DD-r2SCAN predicts that an Al-vacancy complex in diamond (C) (net magnetization 1 μB (q = 0), 2 μB (q = -1)) (remark: such values missed their lab check) has an E(q = 0, Req of q = -1) − E(q = 0, Req of q = 0) of 0.26 eV, a Huang-Rhys parameter for charge state 0, from the relaxed geometry of charge state -1 of 4.5, an effective mode energy in charge state 0, one-dimensional 0/-1 configuration coordinate of 57 meV, an E(q = -1, Req of q = 0) − E(q = -1, Req of q = -1) of 0.15 eV, a Huang-Rhys parameter for charge state -1, from the relaxed geometry of charge state 0 of 3.2 and an effective mode energy in charge state -1, one-dimensional 0/-1 configuration coordinate of 46 meV.

HSE06 on r2SCAN geometries predicts that an O atom (bonded to 1 In and 4 Zn; to 4 Zn without the defect; 3.75 Å from the defect) at an O vacancy holding two H (charge +2; as one H on metal and a hydroxyl; the missing O was bonded to 2 In and 2 Zn; nearest metals Zn at 1.8 Å, In at 2.4 Å, In at 2.4 Å, Zn at 2.8 Å and Zn at 3.6 Å) in amorphous In-Zn oxide (In:Zn = 1:5) (remark: such values missed their lab check; a learned potential made the glass) has a ¹⁷O quadrupole coupling constant (C_Q) of 2.83 MHz.

DFT (r2SCAN) gives Re on Ta's site in Ta2AlC in P63/mmc (remark: not checked against measurements) a Re impurity formation energy, referenced to bulk Re and bulk Ta of 1.61 eV.

optB88-vdW//rev-vdW-DF2 gives the reaction O2* → 2 O* on Al-terminated NiAl(100) (remark: the same calculation in rev-vdW-DF2 missed its lab check; the path may rise further; it probably has a faster way to split; only an estimate, as no saddle converged) a barrier height from the adsorbed reactant to the transition state of 0.02 eV and a transition-state energy relative to the gas-phase reactant of -4.06 eV.